Ru2Al3 (I4/mmm), Ag migration by the vacancy mechanism, on Ru's site, paired with a vacancy of Ru, rich limits set by the pure elements or spontaneous vacancies, ignoring other compounds
functional: RPBE on r²SCAN geometries
remark: the same calculation in r2SCAN missed its lab check; an upper bound; diffusion in real samples may be far faster
diffusion activation energy at the equilibrium vacancy concentration under Ru-rich conditions: 5.19 eV
diffusion activation energy at the equilibrium vacancy concentration under Al-rich conditions: 3.51 eV

bare 2×2 adatom–rest-atom reconstructed (111) face of Si, surface Si atom (bonded to 4 Si, and to N of the adsorbate; 0.1 Å above the adsorbate-free surface's top heavy atom) beside intact adsorbed SiMe3(NMe2), coverage 0.65 per nm²
functional: r²SCAN ΔSCF on r²SCAN+rVV10 geometries
remark: its lab check passed, but had no case like this; the real surface's full reconstruction is left out
Si 2p3/2 binding energy (referenced to the vacuum level of the adsorbate-free surface, calibrated to one measured line): 105.11 eV
ΔEB(Si 2p3/2) relative to the substrate line: 1.03 eV
initial-state contribution to the substrate-referenced silicon 2p3/2 binding-energy shift: 1.10 eV
final-state component of the Si 2p3/2 CLS (referenced to the substrate line): -0.07 eV

process H2O + Si(OH)3(SiH2SiH3) → Si(OH)4 + Si2H6 in the aqueous phase, undissociated molecules at 1 mol/L in pure water, no explicit solvent
functional: r²SCAN-D4/SMD//B3LYP-D4
remark: checked against only a few measurements
free energy of reaction ΔGr (T = 25 °C): -121.6 kJ/mol

polar o-phase (Pca21) ZrO2 containing uncompensated O vacancies at a site concentration of 3.12%, (001) film at 0% biaxial strain, Zr32O62 cell, uniform polarization reversal with oxygen crossing the cation planes, through Pbcm
functional: DFT (PBEsol)
remark: not checked against measurements
activation barrier for ferroelectric switching: 114.3 meV per formula unit
energy of the switched state referenced to the as-built state, dopants staying on the same sites: 2.4 meV per formula unit
Ps along c (ΔP/2): 64.0 μC/cm²

cleavage of the Si–C bond in Si(OH)3-CH3, a molecular model of low-k organosilicate glass, by the F⁻ ion in water, no further explicit waters, etchant at 1 mol/L, associative path
functional: ωB97M-V/C-PCM//B3LYP-D4
remark: this method missed its lab check; B3LYP-D4 and ωB97M-V disagree, so the saddle may be misplaced; with so few waters the barrier may be far off
overall free-energy barrier ΔG‡ (25 °C, largest climb from the reactants or any earlier minimum): 112.9 kJ/mol
log10 of the Eyring rate constant per bond (s⁻¹) at 25 °C and 1 M etchant: -7.0

CH3CH2OH* → CH2CH2OH* + H* step on the (0001) facet of Ru precovered with 1.3 hfac per nm², 1.59 nm² cell, hfac: hexafluoroacetylacetonate
functional: r²SCAN+rVV10//rev-vdW-DF2
remark: the same calculation in rev-vdW-DF2 missed its lab check on clean surfaces' barriers; any barrier to entering the layer is left out
apparent activation barrier, referenced to the gas-phase reactant: -0.73 eV

[NiI2(H2O)4] (solvent: water), octahedral, triplet
functional: ωB97M-V/SMD//B3LYP-D4 with no outer waters
IAO net charge q(Ni): 1.26 e
mean IAO charge of the coordinated iodine atoms: -0.79 e
average H2O ligand charge (IAO): 0.08 e
IAO charge on the most positive H: 0.427 e
spin population ρs(Ni): 1.72

SiH2Cl2* → SiHCl2* + H* step on PtSi(011) with Si termination, axes b < a < c, and 17.7 Pt per nm² preadsorbed, 1.58 nm² cell
functional: harmonic transition-state theory on r²SCAN+rVV10//rev-vdW-DF2
remark: the same calculation in rev-vdW-DF2 missed its lab check on clean surfaces' barriers; an adsorbed state may be short-lived; it may split as it lands
log₁₀ of the forward rate constant kf (s⁻¹) at 200 °C: 12.1
log₁₀ of the forward rate constant kf (s⁻¹) at 300 °C: 12.1
log₁₀ of the forward rate constant kf (s⁻¹) at 400 °C: 12.1

initially bare amorphous Al2O3, after replacing 5.4 O per nm² by S, reaction O(surface) + 1/2 S2(g) → S(surface) + 1/2 O2(g), 1.11 nm² cell
functional: r²SCAN+rVV10
remark: not checked against measurements; a rebuilt layer, which a real surface needn't reach; one patch of a glass that a learned potential made
mean differential reaction energy over the range from zero to this coverage: 2.24 eV

a-InZnO (In:Zn = 2:1), In atom (neighbours O at 2.11, 2.20, 2.20 and 2.23 Å; H at 1.80 Å; nearest metal In at 3.14 Å; 1.8 Å from the defect) at an O vacancy holding one H (charge +1; as H on metal; the missing O was bonded to 3 In and 1 Zn; nearest metals In at 2.3 Å, In at 2.4 Å, In at 2.4 Å, Zn at 2.7 Å and In at 2.9 Å)
functional: HSE06 on r²SCAN geometries
remark: such values missed their lab check, which had only other elements; a learned potential made the glass; the structure isn't a minimum in HSE06; includes a lasting rearrangement of the glass
¹¹⁵In nuclear quadrupole coupling constant (C_Q): -242 MHz
quadrupolar asymmetry: 0.29

GaN, S_N–Mg_Ga complex, charge 0, atom: S with 3 Ga at 2.23 to 2.24 Å and 1 Mg at 2.36 Å, part of the defect
functional: HSE06 ΔSCF on r²SCAN geometries
remark: such values missed their lab check, which had only other elements
S 2p BE shift referenced to the sulfur-on-nitrogen defect with charge +1: -0.75 eV

Si dangling bond with two Si and one O back bonds near the Si(001)/HfO2 interface, 0.4 Å into the Si from interface 1, the upper (001) face of Si against HfO2, total charge 0, reaction: Si• + NH3 → Si-NH2 + H
functional: hybrid DFT (HSE06)
remark: one path at one site in one model; the bonds that change differ from those named; the released atom ends up bonded, not free; the products have a lower arrangement; not checked against measurements
activation energy of the reverse reaction: 0.44 eV

GaAs, S_As–Cu_Ga complex, in its lowest form at each charge
functional: hybrid DFT (HSE06)
transition level ε(0/-) measured from the VBM: 0.23 eV
d(ET − EV)/dp, 0/-1 level: -4 meV/GPa
pressure coefficient of EC − ε(0/-1): 121 meV/GPa

lone Al adatom at a square-microfaceted A step on Co(0001)
functional: transition-state theory on RPBE
remark: the same calculation in r2SCAN+rVV10 missed its lab check on barriers; the prefactor is assumed, and may be tenfold off
exchange rate per path for step descent at 25 °C: 280000 s⁻¹
exchange rate per path for step descent at 100 °C: 6.8e+06 s⁻¹
exchange rate per path for step descent at 250 °C: 2.5e+08 s⁻¹
exchange rate per path for step descent at 400 °C: 1.9e+09 s⁻¹

HfO2 (monoclinic, (001) orientation) on SiO2 (amorphous), O atom (bonded to 1 Si at 1.67 Å and 2 Hf at 2.12 to 2.31 Å; 5.3 Å from the defect's centre; 0.5 Å into the monoclinic HfO2 from the interface) at an O vacancy (charge 0; 1.9 Å into the amorphous SiO2 from the interface) in a stack
functional: hybrid DFT (HSE06)
remark: one small model of the interface
oxygen partial atomic charge (IAO scheme, ground state): -0.86 e

perovskite-phase SrZrO3 with Sc occupying 1 of the Zr sites and F occupying 1 of the O sites in 8 formula units, lowest arrangement found, stress-free, space group P1, pseudocubic axes a ≤ b ≤ c, single domain at 0 K and fixed strain
functional: DFT (PBEsol)
remark: the same calculation in r2SCAN+rVV10 missed its lab check; the cell is polar, so this may be a frozen ferroelectric's response
minimum principal static relative permittivity: 29.7
principal static dielectric constant ε2 (ε1 ≤ ε2 ≤ ε3): 33.1
largest eigenvalue of the static dielectric tensor: 36.0

PH3 on clean Ag(111), coverage 0.87 per nm², intact
functional: vdW-DF2
shortest P_ads–Ag_surf bond distance: 2.77 angstrom

cubic AlRu (Pm-3m, no. 221), H-O pair (interstitial H and interstitial O), CsCl type structure, 108-site supercell, 2.30 Å apart, sharing 1 host neighbour, H beside 2 Ru and 2 Al, O beside 2 Al and 2 Ru
functional: RPBE on rescaled r²SCAN geometries
remark: not checked against measurements
pair binding energy (positive when binding is favorable): 0.027 eV

AlH(hexafluoroacetylacetonate) adsorbed on Cu(111), hfac: hexafluoroacetylacetonate
functional: RPBE//rev-vdW-DF2
remark: the same calculation in rev-vdW-DF2 missed its lab check
formation energy w.r.t. Al(s) + H2O(g) + CH4(g) + HF(g) + H2(g): 9.91 eV

intermediate in the gas-phase ligand-exchange reaction ReCl5 + Al(CH3)3 → Re(CH3)Cl4 + Al(CH3)2Cl, triplet, with both the old and the new bonds
functional: ωB97X-D3(BJ)
d(Al–Cl) for the bond formed by the reaction: 2.25 angstrom
Mayer bond order (MBO) of the Al–Cl bond created during the reaction: 0.68

reaction H3PO4 + In(OH)2(OInF2(H2O))(H2O) → P(O)(OH)2(OInF2(H2O)) + In(OH)3(H2O) in aqueous solution, undissociated molecules at 1 mol/L in pure water, no explicit solvent
functional: DLPNO-CCSD(T)/CBS//B3LYP-D4 plus ωB97M-V/SMD solvation
remark: checked against only a few measurements
free energy of reaction ΔGr (T = 25 °C): 3.9 kJ/mol

AlAs (F-43m), Mn on Al's site at the As core of the 90° Shockley partial, Burgers vector 1/6⟨112⟩, line along ⟨110⟩, glide plane (111), core structure: glide set, with the double-period reconstruction, one defect per 16.1 Å of line
functional: DFT (r2SCAN)
remark: not checked against measurements
ε(+1/0) − E_VBM in the bulk: 0.06 eV
ε(0/-1) − E_VBM in the bulk: 0.38 eV

4-layer MoS2 slab with the stacking sequence AbA BcB CbC AcA, sites lettered from the bottom, anions in capitals
functional: optB86b-vdW
remark: not checked against measurements; this method probably binds layers somewhat too strongly
layer-layer binding energy per vdW interface: 25.26 meV Å⁻²

inward diffusion of B at the Si-terminated C49-TiSi2(021) surface, axes a < c < b, 1.2 B atoms/nm², from its most stable site on the surface to that up to 2.37 Å deep
functional: RPBE on rescaled rev-vdW-DF2 geometries
remark: not checked against measurements; the real surface would probably be partly covered by its own adatoms; the saddle leads to a state with a displaced host atom
overall energy barrier without zero-point correction: 1.42 eV